Calculated properties

α-quartz silica in No. 154, complex formed by S incorporated on the O sublattice and S incorporated on the O sublattice, in the q = 0 charge state by r²SCAN => net atomic charge from Bader analysis for one Si atom 2.1 Å from the center of the defect 3.11 e, net atomic charge from Bader analysis for one Si atom 2.3 Å from the center of the defect 3.11 e, average Bader charge of 2 O atoms 2.5 Å from the defect center -1.62 e, net atomic charge from Bader analysis for one Si atom 2.6 Å from the center of the defect 3.12 e, net atomic charge from Bader analysis for one O atom 2.6 Å from the center of the defect -1.62 e, net atomic charge from Bader analysis for one O atom 3.2 Å from the center of the defect -1.61 e